Calculated properties

Task: estimate the PBEsol on r2SCAN+rVV10 geometries result for a freestanding HfO2 membrane with (100) faces and 6 cation layers, derived from the monoclinic P21/c polymorph (27 Å² surface cell, 3 H2O added to each of the top and bottom faces) (remark: not checked against measurements).
Answer: E − E_ref (ref.: bulk monoclinic P21/c with isolated H2O at 0 K) -140.7 meV per cation

Task: estimate the one-shot HSE06 on r2SCAN+rVV10 orbitals and geometries result for a freestanding Hf0.5Zr0.5O2 membrane with (100) faces and 6 cation layers, derived from the monoclinic P21/c polymorph (Hf and Zr on alternating planes, each surface covered with 3 H2O per 27 Å² cell) (remark: not checked against measurements).
Answer: E − E_ref (ref.: bulk monoclinic P21/c with isolated H2O at 0 K) -69.7 meV per cation

Task: estimate the one-shot HSE06 on r2SCAN+rVV10 orbitals and geometries result for a freestanding ZrO2 membrane with (011) faces and 8 cation layers, derived from the monoclinic P21/c polymorph (38 Å² surface cell, 1 H2O added to each of the top and bottom faces) (remark: not checked against measurements).
Answer: E − E_ref (ref.: bulk monoclinic P21/c with isolated H2O at 0 K) 181.5 meV per cation